According to GGA-PBEsol, Ge₄Ni₄Ti₃ (Immm) has a formation energy per atom of -0.6 eV/atom.
At the PET-OMAD-S+D3(BJ) (machine-learned potential) level, HfOI2 (R3m) (at 0.5 GPa) shows a volume per atom of 22 Å³ per atom.
According to PET-OMat-S (machine-learned potential), Hf4Mn (Ibam) (remark: without LO-TO splitting) has a highest Γ-point phonon frequency of 281 cm^-1.
According to PET-OMAD-S (machine-learned potential), Zr3CP (Cmcm) has a formation energy per atom of -1.2 eV/atom.